Simulation summary

a collision-limit estimate on CCSD(T)//PBE0-D3(BJ) run on gas-phase reaction BMe(OH)2 → B(OH)2 + Me (remark: not checked against measurements) finished: log10 k_∞ (s⁻¹), upper bound, 200 °C = -30.2, log10 k_∞ (s⁻¹), upper bound, 300 °C = -21.8, log10 k_∞ (s⁻¹), upper bound, 400 °C = -15.9
ωB97M-V//ωB97X-D3(BJ) run on gas-phase formation of NbHI4 and Al(CH3)2I from NbI5 and AlH(CH3)2 via ligand exchange finished: Eckart tunnelling factor κ at 100 °C for the highest TS = 1, Eckart tunnelling factor κ at 200 °C for the highest TS = 1, Eckart tunnelling factor κ at 300 °C for the highest TS = 1, Eckart tunnelling factor κ at 400 °C for the highest TS = 1
harmonic transition-state theory on rev-vdW-DF2 run on surface reaction CH3C(O)CC(CH)O(ads) + O(ads) → CH2C(O)CC(CH)O(ads) + OH(ads) on Ir(211) (remark: this method missed its lab check on barriers) finished: log10 k_fwd (s⁻¹ per site, unit coverages) at 200 °C = 0.6, log10 k_fwd (s⁻¹ per site, unit coverages) at 300 °C = 2.7, log10 k_fwd (s⁻¹ per site, unit coverages) at 400 °C = 4.2, 300 °C reverse rate constant per site at unit coverages, log10(k/s⁻¹) = 1.8
rev-vdW-DF2//r²SCAN+rVV10 run on clean ruthenium (0001) surface, reaction Ru(dmbd)(CO)3 → C9H9O3Ru* + H* (by C-H scission; Ru(dmbd)(CO)3 = tricarbonyl(2,3-dimethylbutadiene)ruthenium) at a full inhibitor layer of trimethoxy(propyl)silane (bound by Si(nPr)(OMe)3 → SiC6H15O3* + ½ H2; 1.9 per nm²), 1.57 nm² supercell (remark: not checked against measurements; the inhibitors move aside, over an unknown barrier) finished: reaction energy to the adsorbed products, relative to the separated reactants = 0.53 eV